ordered In$_{0.5}$Sc$_{0.5}$N [P3m1, #156], external pressure of 6 GPa
functional: PBEsol
lowest optical phonon at the zone centre (negative if imaginary): 124.5 cm⁻¹
mean electronic relative permittivity: 6.849

ThRh$_{2}$ [P6$_{3}$/mmc, #194], external pressure of 3 GPa
functional: PBEsol
lowest optical phonon at the zone centre (negative if imaginary): 65.79 cm⁻¹

CdCuB$_{4}$H$_{16}$ [Cmm2, #35]
functional: PET-OMat-S (machine-learned potential)
lowest optical phonon at the zone centre (negative if imaginary): -242.6 cm⁻¹

Cd2SeTe [P-4m2]
functional: bond-order (force field)
lowest optical phonon at the zone centre (negative if imaginary): 80.02 cm⁻¹

Fe$_{2}$RuNi [P4/mmm, #123]
functional: PET-OMat-S (machine-learned potential)
remark: not the ground state
lowest optical phonon at the zone centre (negative if imaginary): 97.42 cm⁻¹

Ca2PbZrO6 [Fm-3m]
functional: PBEsol
lowest optical phonon at the zone centre (negative if imaginary): -239.3 cm⁻¹

ordered Mg$_{0.75}$Zn$_{0.25}$O [Pm$\bar{3}$m, #221], [001]–[110] shear strain: +2.4%
functional: PBE+D3(BJ)
lowest optical phonon at the zone centre (negative if imaginary): 182.9 cm⁻¹

Ta$_{2}$WRu [P4/mmm, #123], uniaxial [110] strain of +3%, laterally clamped
functional: PBEsol
lowest optical phonon at the zone centre (negative if imaginary): 86.58 cm⁻¹

Y$_{2}$GeSiO$_{7}$ [Cm, #8]
functional: SevenNet-l3i5 (machine-learned potential)
lowest optical phonon at the zone centre (negative if imaginary): 91.48 cm⁻¹

CuAu-ordered Al$_{0.5}$Ga$_{0.5}$As [P$\bar{4}$m2, #115]
functional: PET-OMAD-S (machine-learned potential)
lowest optical phonon at the zone centre (negative if imaginary): 78.48 cm⁻¹

ordered Ge$_{0.125}$Si$_{0.875}$ [P3m1, #156]
functional: GFN1-xTB (tight binding)
lowest optical phonon at the zone centre (negative if imaginary): 64.87 cm⁻¹

wurtzite magnesium telluride, -1.5% equibiaxial strain in (0001)
functional: PBEsol
lowest optical phonon at the zone centre (negative if imaginary): 34.53 cm⁻¹
mean electronic relative permittivity: 5.590
long-wavelength refractive index (mean over directions): 2.364
birefringence (extraordinary less ordinary index): 0.030